{"formula": "Zn-substituted wurtzite MgO (4 Zn replacing Mg, 16 formula units)", "case": "single SQS, relaxed to zero stress", "xc": "DFT-PBEsol", "remark": "not checked against measurements; the wurtzite cell's phonons weren't tested", "ΔE vs. the rock-salt structure [meV per formula unit]": 79.8}